{"compound": "amorphous InGaZnO4 (a-InGaZnO4)", "system": "O atom (bonded to 2 Ga and 1 Zn at 1.80 to 1.92 Å), pristine structure from quench run 1", "method": "LAK on r2SCAN geometries", "remark": "such values missed their lab check; a learned potential made the glass", "C_Q (e²qQ/h) of ¹⁷O [MHz]": 3.44}